First-principles data

* amorphous InGaZnO4 with 6.9 OH per nm², reaction OH* + EtOH → OEt* + H2O (surface group's replacement), 1.16 nm² cell: rev-vdW-DF2//r2SCAN+rVV10 (remark: not checked against measurements; one patch of a glass that a learned potential made; the barrier may be largely the molecule's release from another site) activation energy from the adsorbed state 0.59 eV, transition-state energy relative to the separated reactants -0.32 eV, activation barrier for the reverse reaction, starting from the adsorbed products 0.33 eV, overall barrier for reaction and desorption, taken as the largest uphill energy difference from any earlier to any later state 0.92 eV
* β-Si3N4(10-10) with 4.5 NH2 and 4.5 NH per nm², etch step (*N)SiF3 + HF(g) → *NH + SiF4(g) (HF breaking the last Si-N back bond, with a neighbouring group of the surface as the proton's relay; once the site has reacted with 2 HF; the site also has a dative bond to *NH2), 1.32 nm² cell: HSE06-D3(BJ)//r2SCAN+rVV10 with a ωB97M-V cluster correction (remark: r2SCAN+rVV10 missed its lab check on barriers) activation energy from the adsorbed state 1.64 eV, transition-state energy relative to the separated reactants 0.86 eV, E$_a$,rev (from adsorbed products) 1.58 eV, overall reaction barrier, taken as the greatest climb from any state to a later one on the energy profile including desorption 1.64 eV
* amorphous Si2N2O with 1.7 NH2, 3.4 OH and 3.4 NH per nm², etch step (*N)(*O)2Si(OH) + H2O(g) → (*N)(*O)Si(OH)2 + *OH (H2O breaking the Si-O back bond), at the Si that starts bonded to O at 1.62, O at 1.63, O at 1.63 and N at 1.71 Å, whose 1.63 Å bond breaks, 1.18 nm² cell: RPBE//r2SCAN+rVV10 (remark: r2SCAN+rVV10 missed its lab check on barriers; a higher saddle may lie on the way; its edge-sharing tetrahedra may be unusually reactive; one patch of a glass that a learned potential made; one site of one small amorphous model; the surface is metastable, as it has a lower form) activation energy from the adsorbed state 1.76 eV, transition-state energy relative to the separated reactants 1.33 eV, reverse activation barrier 0.54 eV
* clean Ge(001)-2×1, reaction SnH4(g) → SnH3* + H* (dissociative adsorption; SnH3 goes to the Ge atom and H to the Sn atom) at neighbouring atoms of two dimers in one row (bare Ge and bare Sn), 2.56 nm² cell: r2SCAN+rVV10 (remark: this method missed its lab check on barriers; a barrierless path may exist; a lower path may exist; may be too high, as neighbouring dimers tilt alike at a saddle) activation energy from the adsorbed state 0.81 eV, transition-state energy relative to the separated reactants 0.29 eV, barrier for the reverse reaction 0.32 eV
* otherwise H-terminated Ge(001)-(2×1), reaction Si3H8(g) → Si3H7* + H* (dissociative adsorption) at the two atoms of one dimer (bare Ge and bare Ge), 2.56 nm² surface cell: HSE06-D3(BJ)//r2SCAN+rVV10 with a ωB97M-V cluster correction (remark: r2SCAN+rVV10 missed its lab check on barriers) activation energy from the adsorbed state 0.62 eV, transition-state energy relative to the separated reactants -0.15 eV, barrier for the reverse reaction 2.00 eV, overall reaction barrier, maximum energy rise from any state to a subsequent state 0.62 eV
* α-cristobalite SiO$_2$(101) with a single-silanol density of 4.9 nm⁻², reaction O-AlEt2* + N2O → O-AlEt(OEt)* + N2 (oxidant's insertion; following O-H* + AlEt3 → O-AlEt2* + C2H6; the grafted Al is bonded to one O and one OH of the surface), 1.63 nm² supercell: r2SCAN+rVV10 (remark: not checked against measurements) activation energy from the adsorbed state 1.46 eV, transition-state energy relative to the separated reactants 1.18 eV, activation barrier for the reverse reaction, starting from the adsorbed products 5.20 eV, overall barrier for reaction and desorption, taken as the largest uphill energy difference from any earlier to any later state 1.46 eV
* bare NiAl(110), etch step CH3Cl(g) → CH3 (on 1 Al) + Cl (on 1 Al and 2 Ni) (CH3Cl breaking its C-Cl bond), 0.92 nm² cell: rev-vdW-DF2//r2SCAN+rVV10 (remark: not checked against measurements) activation energy from the adsorbed state 0.81 eV, transition-state energy relative to the separated reactants 0.49 eV, reverse activation barrier, E$_a$,rev 1.51 eV, overall activation energy, taken as the largest climb from any state to a later one 0.81 eV
* a-SiOCN containing 11 at.% H (Si$_{40}$O$_{40}$N$_{18}$C$_{10}$H$_{14}$ cell), reaction Si-O + HBr → Si-Br + H-O of one molecule with one Si-O bond, at the bond giving the lowest saddle point located: r2SCAN on r2SCAN+rVV10 geometries (remark: barely checked against measurements; the glass is a bond-switching model; probably about 0.2 eV too low, to judge by coupled cluster on molecules) E$_{act}$ with respect to the molecule's most favorable state next to the bond 0.92 eV
* bare (110) facet of GaSb, etch step (*F)2GaF2 → the surface without it + GaF3(g) (GaF3 leaving; once the site has reacted with 3 F2), 1.58 nm² surface cell: RPBE//r2SCAN+rVV10 (remark: not checked against measurements; other bonds change too; the products lie above the transition state; the saddle covers only part of the step) forward activation energy 0.54 eV, effective barrier including desorption, defined as the largest rise from any state to a later state 0.92 eV
* hydroxylated ($\bar{1}$11) surface of monoclinic HfO$_2$, bearing 2.3 terminal and 2.3 bridging OH groups per square nanometre, reaction O-H* + Cu(dmap)2 → O-Cu(dmap)* + Hdmap (first ligand exchange; dmap = 1-dimethylamino-2-propoxo), 1.31 nm² surface cell: rev-vdW-DF2//r2SCAN+rVV10 (remark: r2SCAN+rVV10 missed its lab check on barriers) activation energy from the adsorbed state 0.23 eV, transition-state energy relative to the separated reactants -1.50 eV, E$_a$,rev (from adsorbed products) 0.58 eV
* amorphous Na$_2$Si$_2$O$_5$ network, reaction Si-O + HF → Si-F + H-O of one molecule with one Si-O bond, 3-bond average, typical sites: r2SCAN+rVV10 (remark: barely checked against measurements; a learned potential made the glass; probably about 0.2 eV too low, to judge by coupled cluster on molecules; the search is unsure in glasses with a metal; includes the molecule's move from another atom, where it may react more easily; at some sites a higher saddle may lie on the way) E$_{act}$ with respect to the molecule's most favorable state next to the bond 1.47 eV
* (110) surface of zinc-blende ZnS with a H$_2$S coverage of one per top Zn, one third of it dissociated into SH and H, etch step *Zn + *SH + HF(g) + H2O(g) → *Zn-F + H2O(g) + H2S(g) (HF turning SH into H2S, with H2O as the proton's relay), 1.22 nm² surface cell: HSE06-D3(BJ)//r2SCAN+rVV10 (remark: not checked against measurements; a lower path may exist; the reference surface relaxed to a lower form) activation energy from the adsorbed state 1.24 eV, transition-state energy relative to the separated reactants 0.13 eV
* bare MgO(100), ligand transfer O* + TaF5 → O-TaF4* + F*, which hands F to a top Mg atom (originally bonded to 5 O), 1.41 nm² cell: rev-vdW-DF2//r2SCAN+rVV10 (remark: not checked against measurements; a higher saddle may lie on the way; a lower path may exist; the saddle may be that of another motion) activation energy from the adsorbed state 2.55 eV, transition-state energy relative to the separated reactants -0.24 eV, reverse activation barrier, E$_a$,rev 0.12 eV
* Si(111), with one H on each top Si atom, etch step (*Si)SiF3 + HF(g) + H2O(g) → *SiH + H2O(g) + SiF4(g) (HF breaking the last Si-Si back bond, with H2O as the proton's relay; once the site has reacted with 2 HF), 1.15 nm² cell: RPBE//r2SCAN+rVV10 (remark: r2SCAN+rVV10 missed its lab check on barriers; a lower path may exist) activation energy from the adsorbed state 1.43 eV, transition-state energy relative to the separated reactants 1.16 eV, reverse activation barrier relative to the adsorbed products 2.07 eV
* ZrF$_4$ in amorphous form, ligand transfer F* + TiCl4 → Cl* + TiFCl3, which hands Cl to a top Zr atom (originally bonded to 6 F), 1.39 nm² surface cell: r2SCAN+rVV10 (remark: this method missed its lab check on barriers; a higher saddle may lie on the way; one site of one small amorphous model) activation energy from the adsorbed state 0.02 eV, transition-state energy relative to the separated reactants -0.56 eV, reverse activation barrier relative to the adsorbed products 0.08 eV, effective barrier including desorption, defined as the largest rise from any state to a later state 0.68 eV
* bare (110) facet of GaP, etch step CH2F2(g) → CH2F (on 1 P) + F (on 1 Ga) (CH2F2 breaking its C-F bond), 1.25 nm² surface cell: HSE06-D3(BJ)//r2SCAN+rVV10 (remark: not checked against measurements) activation energy from the adsorbed state 1.02 eV, transition-state energy relative to the separated reactants 0.67 eV, reverse activation barrier, E$_a$,rev 1.92 eV, overall activation energy, taken as the largest climb from any state to a later one 1.02 eV
* HfF$_4$ in amorphous form, ligand transfer F* + HCOOH → HCOO* + HF, which hands HCOO to a top Hf atom (originally bonded to 6 F), 1.39 nm² surface cell: rev-vdW-DF2//r2SCAN+rVV10 (remark: r2SCAN+rVV10 missed its lab check on barriers; a lower path may exist; one site of one small amorphous model) activation energy from the adsorbed state 1.79 eV, transition-state energy relative to the separated reactants 0.41 eV, reverse activation barrier relative to the adsorbed products 0.83 eV
* clean Co(0001), reaction GeH4 → GeH3* + H* (dissociative adsorption), 0.84 nm² surface cell: r2SCAN+rVV10 (remark: this method missed its lab check on barriers; no saddle was found) activation energy from the start of the reaction path 0.00 eV
* clean InAs(110) surface, reaction AsH3(g) → AsH2* + H* (dissociative adsorption; AsH2 goes to the In atom and H to the As atom) at two bonded surface atoms (bare In and bare As), 1.57 nm² surface cell: rev-vdW-DF2//r2SCAN+rVV10 (remark: r2SCAN+rVV10 missed its lab check on barriers) activation energy from the adsorbed state 1.15 eV, transition-state energy relative to the separated reactants 0.70 eV, barrier for the reverse reaction 1.26 eV
* rutile GeO$_2$(110) fluorinated to 5.6 terminal F and 5.6 bridging F per nm², etch step *GeF2 + *O + HF(g) + HF(g) → *GeF2-F + *O-H + HF(g) (HF splitting its H-F bond over GeF2 and O, with a second HF as the proton's relay), site Ge initially bonded to O at 1.84, 1.84, 1.86, 1.86 Å and F at 1.92, 1.92 Å, 1.07 nm² cell: RPBE//r2SCAN+rVV10 (remark: not checked against measurements; sensitive to the slab's thickness) activation energy from the adsorbed state 2.61 eV, transition-state energy relative to the separated reactants 2.35 eV
* bare cubic TaN(100), distorted, reaction BH3 → BH2* + H* (dissociative adsorption), 1.54 nm² cell: RPBE//r2SCAN+rVV10 (remark: r2SCAN+rVV10 missed its lab check on barriers; its electronic state is in doubt; the ideal slab's distortion is peculiar to this cell) activation energy from the adsorbed state 0.76 eV, transition-state energy relative to the separated reactants -1.35 eV
* clean InP(110) surface, reaction Te(C2H5)2(g) → TeC2H5* + C2H5* (dissociative adsorption; TeC2H5 goes to the In atom and C2H5 to the P atom) at two bonded surface atoms (bare In and bare P), 1.47 nm² supercell: rev-vdW-DF2//r2SCAN+rVV10 (remark: r2SCAN+rVV10 missed its lab check on barriers) activation energy from the adsorbed state 1.79 eV, transition-state energy relative to the separated reactants 0.42 eV, activation energy of the backward reaction 2.08 eV
* ScF3(100) at its fivefold site, ligand transfer F* + Zn(CH3)2 → CH3* + ZnF(CH3), which hands CH3 to a top Sc atom (originally bonded to 5 F), 1.62 nm² cell: r2SCAN+rVV10 (remark: this method missed its lab check on barriers; no saddle was found; the product has a lower form) activation energy from the adsorbed state 3.43 eV, effective barrier including desorption, defined as the largest rise from any state to a later state 3.43 eV
* stepped Si(001)-(2×1) with rebonded SB steps, H-terminated except at the reaction site, reaction Cl* + H* → HCl(g) (recombinative desorption) at the two atoms of the upper terrace's last dimer (Si-Cl and Ge-H), 4.73 nm² surface cell: HSE06-D3(BJ)//r2SCAN+rVV10 with a ωB97M-V cluster correction (remark: r2SCAN+rVV10 missed its lab check on barriers; no saddle was found) activation energy barrier (E$_a$) 2.74 eV
* Ru(10-10) with 1.1 F per nm² on its terrace, etch step *RuO + *F → RuOF(g) (the Ru is an adatom, and takes F from the terrace), 0.92 nm² cell: RPBE//r2SCAN+rVV10 (remark: not checked against measurements; its electronic state is in doubt; r2SCAN+rVV10's magnetism here may be an artefact) forward activation energy 0.40 eV
* amorphous WO3, reaction W-O + H2S → W-SH + H-O of one molecule with one W-O bond, at one 2.02 Å bond picked as typical, with the attacked W bonded to 5 O, and the leaving O to 2 W at an angle of 170° to the bond: r2SCAN+rVV10 (remark: barely checked against measurements; a learned potential made the glass; other bonds change too; its cells are open ones, with large voids; probably about 0.2 eV too low, to judge by coupled cluster on molecules; the search is unsure in glasses with a metal; the attacked bond doesn't fully break) E$_{act}$ with respect to the molecule's most favorable state next to the bond 1.14 eV
* uncovered GaAs(110) surface, reaction H2O → OH* + H* (dissociative adsorption), 1.35 nm² surface cell: HSE06-D3(BJ)//r2SCAN+rVV10 (remark: r2SCAN+rVV10 missed its lab check on barriers) activation energy from the adsorbed state 1.63 eV, transition-state energy relative to the separated reactants 0.71 eV, barrier for the reverse reaction 0.65 eV
* clean monoclinic ZrO$_2$($\bar{1}$11), reaction Ti(NMe2)4 → Ti(NMe2)3* + NMe2* (dissociative adsorption), 1.33 nm² supercell: HSE06-D3(BJ)//r2SCAN+rVV10 (remark: r2SCAN+rVV10 missed its lab check on barriers; a higher saddle may lie on the way) activation energy from the adsorbed state 0.80 eV, transition-state energy relative to the separated reactants -2.43 eV, activation energy of the backward reaction 0.10 eV, effective barrier (largest climb from any state to a later one along the reaction path) 0.80 eV
* LaF$_3$ (0001), ligand transfer F* + SiBr(CH3)3 → Br* + SiF(CH3)3, which hands Br to a top La atom (originally bonded to 9 F), 1.33 nm² surface cell: r2SCAN+rVV10 (remark: this method missed its lab check on barriers) activation energy from the adsorbed state 0.70 eV, transition-state energy relative to the separated reactants 0.06 eV, reverse activation barrier relative to the adsorbed products 0.43 eV